DFT results

With ωB97X-D3(BJ), we obtain for the reactant-side complex (gas-phase ligand exchange, RhCl₃ + SiH(CH₃)₃ → RhHCl₂ + SiCl(CH₃)₃) (spin singlet) a total Hirshfeld charge on the first reactant's atoms of -0.40 e. Calculations on an intermediate in the gas-phase formation of CoH<sub>3</sub>(PF<sub>3</sub>)<sub>3</sub> from CoH(PF<sub>3</sub>)<sub>3</sub> and H<sub>2</sub> via oxidative addition (singlet state, after bond formation but before bond cleavage) with ωB97X-V yield a total Hirshfeld charge on the first reactant's atoms of -0.07 e.